Computed values

At the HSE06 + Boltzmann transport with a constant mean free path level, A15 Nb3Pt (r²SCAN geometry) (remark: the same calculation in r2SCAN missed its lab check; the lattice has imaginary phonons at 295 K in one or more functionals; the mean Hall coefficient's sign depends on the scattering that is assumed) shows an ordinary Hall effect (OHE) coefficient at 295 K (weak field, negative for electrons) of -0.055 ×10⁻¹⁰ m³/C.
At the PBEsol + Boltzmann transport with a constant mean free path level, Pb2P3O10 (Cm) (r2SCAN structure, axes c < a < b) (remark: the same calculation in r2SCAN missed its lab check; a component's sign depends on the scattering that is assumed; so anisotropic that a polycrystal's value can lie far from the mean) shows an ordinary Hall coefficient R_0 in the weak-field limit at 295 K, averaged over directions (negative for electron-like carriers) of 4.95 ×10⁻¹⁰ m³/C.
At the r²SCAN with spin–orbit coupling + Boltzmann transport with a constant relaxation time level, Heusler Au2ZrIn (r²SCAN geometry) (remark: the same calculation in r2SCAN missed its lab check on Hall coefficients for a constant mean free path) shows an ordinary Hall effect (OHE) coefficient at 295 K (weak field, negative for electrons) of -4.29 ×10⁻¹⁰ m³/C.
According to r²SCAN + Boltzmann transport with electron-phonon scattering, CrB-type TaB (unit cell chosen so that c < a < b) (remark: this method missed its lab check on Hall coefficients for a constant mean free path) has an ordinary low-field Hall coefficient R_H for B ∥ a at 295 K (negative for electrons) of -5.59 ×10⁻¹⁰ m³/C, a 295 K ordinary Hall coeff. (low field, B along b, − for electrons, + for holes) of -3.42 ×10⁻¹⁰ m³/C, an ordinary Hall resistivity per unit field ρ_H/B at 295 K for weak B along c (negative for electron-like conduction) of -8.49 ×10⁻¹⁰ m³/C, an ordinary Hall coefficient R_0 in the weak-field limit at 295 K, averaged over directions (negative for electron-like carriers) of -5.83 ×10⁻¹⁰ m³/C and a lattice-scattering-limited Hall mobility at 295 K based on averages over directions of 66 cm² V⁻¹ s⁻¹.
According to r²SCAN + Boltzmann transport with a constant relaxation time, Y5Ge3C (P63/mcm) (r2SCAN structure) (remark: this method missed its lab check on Hall coefficients for a constant mean free path; so anisotropic that a polycrystal's value can lie far from the mean) has an ordinary low-field Hall coefficient R_H for B ∥ a at 295 K (negative for electrons) of 7.72 ×10⁻¹⁰ m³/C, an ordinary Hall resistivity per unit field ρ_H/B at 295 K for weak B along c (negative for electron-like conduction) of -59.0 ×10⁻¹⁰ m³/C and an ordinary Hall coefficient R_0 in the weak-field limit at 295 K, averaged over directions (negative for electron-like carriers) of -14.5 ×10⁻¹⁰ m³/C.
At the PBEsol + Boltzmann transport with a constant relaxation time level, Bi2Ta3S6 (P6_3/mcm, No. 193) (r²SCAN geometry) (remark: the same calculation in r2SCAN missed its lab check on Hall coefficients for a constant mean free path) shows an ordinary low-field Hall coefficient R_H for B ∥ a at 295 K (negative for electrons) of 11.5 ×10⁻¹⁰ m³/C, an ordinary Hall resistivity per unit field ρ_H/B at 295 K for weak B along c (negative for electron-like conduction) of 49.1 ×10⁻¹⁰ m³/C and an ordinary Hall coefficient R_0 in the weak-field limit at 295 K, averaged over directions (negative for electron-like carriers) of 24.1 ×10⁻¹⁰ m³/C.
At the PBEsol + Boltzmann transport with a constant relaxation time level, Sc2Ir5SiB2 (P4/mbm) (r2SCAN structure) (remark: the same calculation in r2SCAN missed its lab check on Hall coefficients for a constant mean free path; so anisotropic that a polycrystal's value can lie far from the mean) shows an ordinary low-field Hall coefficient R_H for B ∥ a at 295 K (negative for electrons) of -1.66 ×10⁻¹⁰ m³/C, an ordinary Hall resistivity per unit field ρ_H/B at 295 K for weak B along c (negative for electron-like conduction) of -24.9 ×10⁻¹⁰ m³/C and an ordinary Hall coefficient R_0 in the weak-field limit at 295 K, averaged over directions (negative for electron-like carriers) of -9.41 ×10⁻¹⁰ m³/C.
According to HSE06 + Boltzmann transport with a constant relaxation time, MoPt2Si3 (Pmc21) (r2SCAN structure, axes a < c < b) (remark: the same calculation in r2SCAN missed its lab check on Hall coefficients for a constant mean free path; so anisotropic that a polycrystal's value can lie far from the mean) has an ordinary low-field Hall coefficient R_H for B ∥ a at 295 K (negative for electrons) of -7.15 ×10⁻¹⁰ m³/C, a 295 K ordinary Hall coeff. (low field, B along b, − for electrons, + for holes) of 1.45 ×10⁻¹⁰ m³/C, an ordinary Hall resistivity per unit field ρ_H/B at 295 K for weak B along c (negative for electron-like conduction) of 2.20 ×10⁻¹⁰ m³/C and an ordinary Hall coefficient R_0 in the weak-field limit at 295 K, averaged over directions (negative for electron-like carriers) of -1.17 ×10⁻¹⁰ m³/C.
At the r²SCAN + Boltzmann transport with electron-phonon scattering level, HfCuGe2 (P4/nmm) (remark: this method missed its lab check on Hall coefficients for a constant mean free path) shows an ordinary low-field Hall coefficient R_H for B ∥ a at 295 K (negative for electrons) of 4.18 ×10⁻¹⁰ m³/C, an ordinary Hall resistivity per unit field ρ_H/B at 295 K for weak B along c (negative for electron-like conduction) of 0.328 ×10⁻¹⁰ m³/C, an ordinary Hall coefficient R_0 in the weak-field limit at 295 K, averaged over directions (negative for electron-like carriers) of 2.90 ×10⁻¹⁰ m³/C and a lattice-scattering-limited Hall mobility at 295 K based on averages over directions of 14 cm² V⁻¹ s⁻¹.
According to PBEsol + Boltzmann transport with a constant mean free path, Hf6CoBi2 (P-62m, No. 189) (r²SCAN geometry) (remark: the same calculation in r2SCAN missed its lab check; so anisotropic that a polycrystal's value can lie far from the mean) has an ordinary low-field Hall coefficient R_H for B ∥ a at 295 K (negative for electrons) of -2.06 ×10⁻¹⁰ m³/C, an ordinary Hall resistivity per unit field ρ_H/B at 295 K for weak B along c (negative for electron-like conduction) of 30.7 ×10⁻¹⁰ m³/C and an ordinary Hall coefficient R_0 in the weak-field limit at 295 K, averaged over directions (negative for electron-like carriers) of 8.86 ×10⁻¹⁰ m³/C.
At the r²SCAN with spin–orbit coupling + Boltzmann transport with a constant mean free path level, Y3Rh3Ga8 (Immm, No. 71) (r²SCAN geometry, a < b < c setting) (remark: the same calculation in r2SCAN missed its lab check; the mean Hall coefficient's sign depends on the scattering that is assumed) shows an ordinary low-field Hall coefficient R_H for B ∥ a at 295 K (negative for electrons) of -2.90 ×10⁻¹⁰ m³/C, a 295 K ordinary Hall coeff. (low field, B along b, − for electrons, + for holes) of 2.38 ×10⁻¹⁰ m³/C, an ordinary Hall resistivity per unit field ρ_H/B at 295 K for weak B along c (negative for electron-like conduction) of 2.74 ×10⁻¹⁰ m³/C and an ordinary Hall coefficient R_0 in the weak-field limit at 295 K, averaged over directions (negative for electron-like carriers) of 0.741 ×10⁻¹⁰ m³/C.
According to LAK + Boltzmann transport with a constant mean free path, LaNiSn2 (Cmcm, No. 63) (r²SCAN geometry, a < c < b setting) (remark: the same calculation in r2SCAN missed its lab check) has an ordinary low-field Hall coefficient R_H for B ∥ a at 295 K (negative for electrons) of 7.01 ×10⁻¹⁰ m³/C, a 295 K ordinary Hall coeff. (low field, B along b, − for electrons, + for holes) of 2.15 ×10⁻¹⁰ m³/C, an ordinary Hall resistivity per unit field ρ_H/B at 295 K for weak B along c (negative for electron-like conduction) of 0.213 ×10⁻¹⁰ m³/C and an ordinary Hall coefficient R_0 in the weak-field limit at 295 K, averaged over directions (negative for electron-like carriers) of 3.12 ×10⁻¹⁰ m³/C.